{"compound": "the aqueous cleavage of the Si-O bond of Si(CH3)3-OCH2CH3 by water", "system": "3 further explicit waters, in pure water, direct path with no adduct", "method": "r2SCAN-D4/SMD//B3LYP-D4", "remark": "this method missed its lab check", "G(reactant complex) − G(separated reactants) at 25 °C [kJ mol⁻¹]": 16.1, "free energy of activation (ΔG‡) measured from the separate reactants for replacing one Si-O bond by a new Si-O bond with 4 hydrogen transfers at 25 °C [kJ mol⁻¹]": 133.3, "G(product complex) − G(separated reactants) at 25 °C [kJ mol⁻¹]": 9.6}
{"compound": "reaction of the SiO2 model cluster Si(OSiH3)F2-OSiH3 with OH⁻ and N(CH3)4⁺ in water that breaks the Si–O bond", "system": "3 further explicit waters, etchant at 1 mol/L, its parts already together, associative path", "method": "PBE0-D3(BJ)/SMD//B3LYP-D4", "remark": "this method missed its lab check", "G(reactant complex) − G(separated reactants) at 25 °C [kJ mol⁻¹]": 28.7, "Gibbs free energy of the first transition state (Si-O bond formation and H transfer) relative to the separated reactants at 25 °C [kJ mol⁻¹]": 38.6, "relative Gibbs energy of the intermediate adduct (25 °C, separated reactants taken as zero) [kJ mol⁻¹]": -49.3, "free energy of the second transition state (Si–O bond breaking) relative to the isolated reactants at 25 °C [kJ mol⁻¹]": 8.8, "G(product complex) − G(separated reactants) at 25 °C [kJ mol⁻¹]": -43.9}
{"compound": "aqueous-phase Ge–H bond cleavage by H2O in a GeH(GeH3)2–H cluster representing germanium", "system": "2 further explicit waters, in pure water, direct path with no adduct", "method": "ωB97M-V/C-PCM//B3LYP-D4", "remark": "this method missed its lab check", "G(reactant complex) − G(separated reactants) at 25 °C [kJ mol⁻¹]": 34.9, "Gibbs free energy of activation for Ge–O bond formation, Ge–H bond cleavage and H transfer at 25 °C relative to the separated reactants [kJ mol⁻¹]": 262.2, "G(product complex) − G(separated reactants) at 25 °C [kJ mol⁻¹]": 42.1}
{"compound": "the aqueous cleavage of the Si-Si bond of Si(SiH3)2(OH)-SiH3 (a cluster model of silicon) by F⁻ with NH4⁺", "system": "3 further explicit waters, etchant at 1 mol/L, its parts already together, associative path", "method": "r2SCAN-D4/SMD//B3LYP-D4", "remark": "this method missed its lab check", "G(reactant complex) − G(separated reactants) at 25 °C [kJ mol⁻¹]": 14.3, "G_rel of the 1st TS (forming Si–F bond, 25 °C, zero at separated reactants) [kJ mol⁻¹]": 49.3, "ΔG for forming the first intermediate, an adduct, from the separate reactants at 25 °C [kJ mol⁻¹]": 41.8, "Gibbs energy of the 2nd intermediate with respect to the infinitely separated reactants at 25 °C (bond ruptured, new group attached to the centre) [kJ mol⁻¹]": 65.4, "G(product complex) − G(separated reactants) at 25 °C [kJ mol⁻¹]": -58.9}